With r2SCAN+rVV10, we obtain for (001)-oriented polar orthorhombic HfO2 (space group Pca2_1) between short-circuited (110)-oriented molybdenum electrodes (8 cation planes thick, bcc Mo strained to fit the film, abrupt single-domain model, polarization counted from cubic fluorite, polarized from bottom to top, with one O moved from the film's outermost layer into the electrode at the top interface, one per 79 Å², neutral cell) (remark: this method missed its lab check) an energy to move that O into the electrode of 2.66 eV.
Calculations on the K(i) defect in sphalerite ZnTe with r2SCAN+rVV10 yield a Bader charge of the K atom (defect charge +1) of 0.66 e.
Calculations on a Ga atom (bonded to 4 O at 1.82 to 1.87 Å) (the 3rd highest in coupling of 3 such) in amorphous In-Ga-Zn-O (In:Ga:Zn = 4:1:1) (quenched, defect-free, sample ID 5) with HSE06 on r2SCAN geometries (remark: such values missed their lab check; a learned potential made the glass) yield a quadrupole coupling C_Q of ⁷¹Ga of -15.6 MHz.
Calculations on an O atom (bonded to 4 In; 3.00 Å from the defect) at an O vacancy holding one H (charge -1; as H on metal; the missing O was bonded to 3 In and 1 Ga; nearest metals In at 1.8 Å, Ga at 1.9 Å, In at 2.4 Å, In at 2.8 Å and In at 3.4 Å) in amorphous In-Ga-Zn-O (In:Ga:Zn = 10:1:1) with r2SCAN (remark: not checked against measurements; a learned potential made the glass; it may ionize in a larger cell; metals trap two of the electrons, and in HSE06 such forms are almost never as stable as charge +1; without the cell's charged background, about 0.2 eV higher per unit of positive charge; with the core hole its sign may differ) yield an initial-state O 1s binding-energy shift (relative to its element's mean in the defect-free film) of -0.29 eV and an initial-state O 1s binding-energy shift (relative to the same atom without the defect) of -0.10 eV.
With LDA, we obtain for polar orthorhombic (space group No. 29) HfO2 with La on 6.25% of cation sites, compensating V_O on 1.56% and uncompensated V_O on 3.12% of O sites (zero stress, single Hf30La2O61 SQS, homogeneous polarization switching via Pbcm, O ions crossing the cation planes) (remark: not checked against measurements; an electronic state is unsure; a structure wasn't relaxed in its final electronic state) an energy of the reversed state relative to the start, with the dopants left in place of 7.4 meV per formula unit.
Calculations on Ga on Al's site next to Y on Al's site in wurtzite AlN (P63mc) (charge +1, spin 1/2, about C1 symmetry, nucleus: N with 2 Al at 1.91 to 1.95 Å, 1 Ga at 1.97 Å and 1 Y at 2.20 Å, with the most spin) with HSE06 yield an isotropic ¹⁴N hyperfine coupling a of 26.8 MHz, an axial ¹⁴N hyperfine coupling b (A∥ = a + 2b) of 33.1 MHz, a quadrupole coupling eQVzz/h of ¹⁴N of 4.44 MHz, a field-gradient asymmetry η of 0.24, a net spin on the atom (in its Voronoi cell) of 0.691 electrons and a net s spin on the atom (in its PAW sphere) of 0.018 electrons.
With r2SCAN+rVV10, we obtain for a gain peak (mostly the rock of CH3 bonded to N; the higher in wavenumber of 2 such) in the infrared difference spectrum (after less before, reacting groups only, field normal to the surface, 20 cm-1 line width) of the step SiMe3(NMe2) → SiMe3* + NMe2* on bare (110) surface of GaAs (A_cell = 1.4 nm²) (remark: the product may have lower forms) a harmonic wavenumber of 1262 cm-1.
With rev-vdW-DF2, we obtain for the reaction Si3H8* → SiH3SiH2SiH2* + H* on Co/Si-terminated CoSi(100) precovered with 1.9 (EtCp) per nm² (1.56 nm² cell) (remark: this method missed its lab check on clean surfaces' barriers; the barrier may be too low, as DFT didn't follow the whole path) a reverse activation barrier from the separately adsorbed products of 1.06 eV and an energy of the transition state relative to the gas-phase reactant of -2.43 eV.
Calculations on an O atom (bonded to 1 Si at 1.67 Å, 1 Zn at 1.89 Å and 1 In at 2.08 Å; 2.6 Å from the defect's centre; 0.5 Å into the amorphous SiO2 from the interface) at an O vacancy with added 2 F (charge 0; 1.8 Å into the amorphous SiO2 from the interface) in a stack of a-SiO2/a-InGaZnO4 stack (model 2) with PBEsol ΔSCF on HSE06 geometries (remark: atoms' shifts narrowly missed their lab check; one small model of the interface) yield a core-level O 1s binding-energy shift (relative to the same atom without the defect) of -0.43 eV, an initial-state part of the O 1s shift (relative to the same atom without the defect) of -0.46 eV and a final-state (screening) part of the O 1s shift (relative to the same atom without the defect) of 0.03 eV.
With r2SCAN on HSE06 geometries, we obtain for the (Si(Zr)–V(O)) defect complex in monoclinic ZrO2 (P2_1/c) (charge -1, spin 1/2, on the O site with 3 Zr at a mean 2.09 Å, about C1 symmetry, nucleus: O with 1 Si at 1.69 Å and 2 Zr at 2.10 to 2.22 Å, 1.69 Å from the atom with the most spin) (remark: in a test radical the isotropic part was over 25% off the all-electron value) an isotropic ¹⁷O hyperfine coupling a of -30.3 MHz and an axial ¹⁷O hyperfine coupling b (A∥ = a + 2b) of -6.01 MHz.
With HSE06 on r2SCAN geometries, we obtain for an O atom (bonded to 1 In and 2 Ga at 1.88 to 2.17 Å) in amorphous In-Ga-Zn oxide (In:Ga:Zn = 3:1:1) (defect-free, quenched sample 5) (remark: such values missed their lab check; a learned potential made the glass) a quadrupole coupling C_Q of ¹⁷O of 5.67 MHz.
Calculations on an O atom (bonded to 1 In and 2 Ga; 2.35 Å from the defect) at an O vacancy holding two H (charge 0; as two H on metals; the missing O was bonded to 1 In and 2 Ga; nearest metals Ga at 2.0 Å, Ga at 2.2 Å, In at 2.3 Å, Ga at 2.8 Å and Ga at 3.5 Å) in amorphous oxide of In and Ga in the atomic ratio 1:2 with HSE06 on r2SCAN geometries (remark: such values missed their lab check; a learned potential made the glass; the sign means little, as η is near 1) yield a quadrupole coupling C_Q of ¹⁷O of 5.11 MHz.